monoclinic strontium molybdenum oxide Sr3MoO6 (P21/c) | r2SCAN meta-GGA | volumetric mass density 5.14 g/cm3 | ΔE vs. competing phases 13 meV per atom | cohesion energy 5.67 eV atom⁻¹
triclinic SbOF3 (P-1) | r2SCAN+D4 | volumetric mass density 4.65 g/cm3 | ΔE vs. competing phases 30 meV per atom
monoclinic BeCN2 (Pc) | r2SCAN meta-GGA | volumetric mass density 2.19 g/cm3 | ΔE vs. competing phases 5 meV per atom | cohesion energy 5.84 eV atom⁻¹
hexagonal potassium copper telluride KCuTe (P63/mmc) | r2SCAN+rVV10 | volumetric mass density 4.56 g/cm3 | ΔE vs. competing phases 2 meV per atom | cohesion energy 3.21 eV atom⁻¹
tetragonal lanthanum iron antimonide La2FeSb4 (P-4m2) | r2SCAN meta-GGA | volumetric mass density 6.80 g/cm3 | ΔE vs. competing phases 58 meV per atom | cohesion energy 4.07 eV atom⁻¹
rhombohedral sodium mercury oxide Na6HgO3 (R-3m) | r2SCAN meta-GGA | volumetric mass density 3.93 g/cm3 | ΔE vs. competing phases 56 meV per atom
Ta2BSe2 (P-3m1) | r2SCAN+rVV10 | volumetric mass density 9.84 g/cm3 | ΔE vs. competing phases 15 meV per atom | cohesion energy 6.59 eV atom⁻¹ | electronic density of states at the Fermi level N(E_F) 0.30 per eV per atom
tetragonal CsBrCl3 (I4/mmm) | r2SCAN+rVV10 | volumetric mass density 3.22 g/cm3 | ΔE vs. competing phases 56 meV per atom | cohesion energy 2.30 eV atom⁻¹